DFT results

## low-density non-crystalline InGaZnO4 (mass density 5.24 g/cm³), O atom (bonded to 1 In, 1 Ga and 2 Zn; 2.67 Å from the defect) at interstitial H (charge -1; as H on metal; nearest metals Ga at 1.6 Å, In at 2.7 Å, Ga at 2.7 Å, Ga at 2.9 Å and Zn at 2.9 Å)
LAK on r2SCAN geometries results
remark: such values missed their lab check; a learned potential made the glass; usually not the lowest form at this charge
quadrupole coupling C_Q of ¹⁷O: -1.51 MHz

## amorphous In-Ga-Zn-O (In:Ga:Zn = 1:1:4), O atom (bonded to 4 Zn; 3.11 Å from the defect) at an O vacancy (charge 0; the missing O was bonded to 1 Ga and 3 Zn; nearest metals Zn at 1.5 Å, Ga at 1.6 Å, Zn at 2.2 Å, Zn at 2.6 Å and Zn at 2.8 Å)
HSE06 on r2SCAN geometries results
remark: such values missed their lab check; a learned potential made the glass; includes a lasting rearrangement of the glass
quadrupole coupling C_Q of ¹⁷O: 2.88 MHz

## amorphous In-Ga-Zn-O (In:Ga:Zn = 5:1:3), O atom (bonded to 2 In and 2 Zn at 1.99 to 2.20 Å), defect-free, quenched sample 3
r2SCAN with semicore states results
remark: such values missed their lab check; a learned potential made the glass
quadrupole coupling C_Q of ¹⁷O: -1.63 MHz

## amorphous In-Ga-Zn-O (In:Ga:Zn = 1:3:6), O atom (bonded to 2 Ga and 1 Zn at 1.79 to 2.08 Å), defect-free, quenched sample 2
r2SCAN with semicore states results
remark: such values missed their lab check; a learned potential made the glass
quadrupole coupling C_Q of ¹⁷O: 5.13 MHz

## amorphous In-Ga-Zn-O (In:Ga:Zn = 2:3:1), O atom (bonded to 1 In, 2 Ga and 1 Zn; 3.09 Å from the defect) at interstitial H (charge +1; as a hydroxyl; nearest metals Ga at 2.6 Å, Zn at 2.6 Å, Ga at 2.6 Å, Ga at 2.9 Å and Ga at 3.3 Å)
HSE06 on r2SCAN geometries results
remark: such values missed their lab check; a learned potential made the glass
quadrupole coupling C_Q of ¹⁷O: -2.69 MHz

## amorphous In-Ga-Zn oxide (In:Ga:Zn = 1:1:2), O atom (bonded to 1 In and 3 Zn; 3.89 Å from the defect) at interstitial H (charge +1; as a hydroxyl; nearest metals Zn at 2.3 Å, In at 2.6 Å, In at 2.8 Å, Ga at 2.8 Å and Zn at 3.3 Å)
LAK on r2SCAN geometries results
remark: such values missed their lab check; a learned potential made the glass
quadrupole coupling C_Q of ¹⁷O: 3.80 MHz

## amorphous In-Ga-Zn-O (In:Ga:Zn = 10:1:1), O atom (neighbours In at 2.08 Å (which has 5 O), In at 2.17 Å (5 O), In at 2.31 Å (6 O), In at 2.42 Å (6 O); 2.47 Å from the defect) at an O vacancy (charge +2; the missing O was bonded to 4 In; nearest metals In at 2.3 Å, In at 2.4 Å, In at 2.4 Å, In at 2.8 Å and In at 3.4 Å)
r²SCAN results
remark: such values missed their lab check; a learned potential made the glass
quadrupole coupling C_Q of ¹⁷O: 2.58 MHz
field-gradient asymmetry η: 0.35

## a-In-Zn-O (cation ratio In:Zn = 2:1), O atom (bonded to 3 In and 1 Zn at 2.02 to 2.26 Å), defect-free, quenched sample 2
HSE06 on r2SCAN geometries results
remark: such values missed their lab check; a learned potential made the glass
quadrupole coupling C_Q of ¹⁷O: 3.07 MHz

## amorphous In-Ga-Zn-O (In:Ga:Zn = 2:2:1), O atom (bonded to 2 In and 2 Zn; 3.12 Å from the defect) at interstitial H (charge +1; as a hydroxyl; nearest metals Zn at 2.3 Å, In at 2.5 Å, Zn at 2.6 Å, In at 2.6 Å and In at 2.8 Å)
r²SCAN results
remark: such values missed their lab check; a learned potential made the glass
quadrupole coupling C_Q of ¹⁷O: 1.52 MHz
field-gradient asymmetry η: 0.60

## a-In-Ga-O (cation ratio In:Ga = 1:1), O atom (bonded to 2 In and 1 Ga; to 2 In and 2 Ga without the defect; 1.57 Å from the defect) at an O vacancy holding two H (charge +2; as one H on metal and a hydroxyl; the missing O was bonded to 1 In and 2 Ga; nearest metals In at 2.0 Å, Ga at 2.2 Å, Ga at 2.2 Å, Ga at 3.2 Å and In at 3.3 Å)
HSE06 on r2SCAN geometries results
remark: such values missed their lab check; a learned potential made the glass; the structure isn't a minimum in HSE06
quadrupole coupling C_Q of ¹⁷O: 3.22 MHz

## amorphous In-Ga-Zn oxide (In:Ga:Zn = 2:1:3), O atom (bonded to 1 In, 1 Ga and 2 Zn; 3.83 Å from the defect) at an O vacancy holding one H (charge -1; as H on metal; the missing O was bonded to 2 In, 1 Ga and 1 Zn; nearest metals In at 2.1 Å, Zn at 2.1 Å, Ga at 2.1 Å, In at 2.2 Å and Zn at 3.3 Å)
LAK on r2SCAN geometries results
remark: such values missed their lab check; a learned potential made the glass; metals trap two of the electrons, and in HSE06 such forms are almost never as stable as charge +1; includes a lasting rearrangement of the glass
quadrupole coupling C_Q of ¹⁷O: 3.36 MHz

## amorphous In-Ga-Zn oxide (In:Ga:Zn = 1:4:1), O atom (of a hydroxyl; neighbours Ga at 1.97 Å (which has 5 O), Ga at 2.03 Å (5 O); H at 0.976 Å; 0.98 Å from the defect) at interstitial H (charge +1; as a hydroxyl; nearest metals Ga at 2.5 Å, Ga at 2.5 Å, Ga at 2.7 Å, Ga at 2.7 Å and Ga at 2.8 Å)
LAK on r2SCAN geometries results
remark: such values missed their lab check; a learned potential made the glass
quadrupole coupling C_Q of ¹⁷O: -6.25 MHz
field-gradient asymmetry η: 0.45

## amorphous In-Ga oxide (In:Ga = 1:5), O atom (bonded to 1 In and 2 Ga; 2.96 Å from the defect) at an O vacancy holding two H (charge +2; as one H on metal and a hydroxyl; the missing O was bonded to 1 In and 3 Ga; nearest metals Ga at 1.9 Å, Ga at 2.2 Å, Ga at 2.3 Å, In at 2.5 Å and Ga at 3.6 Å)
HSE06 on r2SCAN geometries results
remark: such values missed their lab check; a learned potential made the glass
quadrupole coupling C_Q of ¹⁷O: 5.39 MHz

## a-In-Zn-O (cation ratio In:Zn = 1:3), O atom (bonded to 2 In and 2 Zn at 2.01 to 2.32 Å), defect-free, quenched sample 1
HSE06 on r2SCAN geometries results
remark: such values missed their lab check; a learned potential made the glass
quadrupole coupling C_Q of ¹⁷O: 3.43 MHz

## amorphous In-Ga-Zn-O (In:Ga:Zn = 2:1:2), O atom (bonded to 3 In; 2.96 Å from the defect) at an O vacancy holding two H (charge 0; as two H on metals; the missing O was bonded to 2 In, 1 Ga and 1 Zn; nearest metals Zn at 1.9 Å, In at 2.2 Å, Ga at 2.3 Å, In at 2.6 Å and Zn at 3.1 Å)
r²SCAN results
remark: such values missed their lab check; a learned potential made the glass; includes a lasting rearrangement of the glass
quadrupole coupling C_Q of ¹⁷O: 5.69 MHz
field-gradient asymmetry η: 0.13

## amorphous In-Ga-Zn-O (In:Ga:Zn = 1:3:2), O atom (bonded to 2 Ga and 1 Zn at 1.85 to 1.93 Å), defect-free, quenched sample 5
r2SCAN with semicore states results
remark: such values missed their lab check; a learned potential made the glass
quadrupole coupling C_Q of ¹⁷O: 5.97 MHz